formula, case, functional, remark, "F vibrational frequency (lowest of three modes, frozen lattice) [cm-1]", frequency ν of the second stiffest of the three localized F modes with the host held fixed [cm-1], highest of the three F normal-mode frequencies in a rigid host [cm-1]
interstitial F atom beneath the RuAl(100) surface with Al termination, "F adlayer at 9.8 at./nm² (7 at./cell), most weakly held atom buried at its energetically preferred site no more than 2.15 Å down, rest of the layer still on the surface", rev-vdW-DF2, -, 177, 198, 596
subsurface fluorine occupying an interstitial position in Ru(10-11), "1.5 F/nm², most stable site at a depth of 2.15–4.3 Å", rev-vdW-DF2, "metastable, as a structure with a displaced host atom lies lower", 440, 462, 566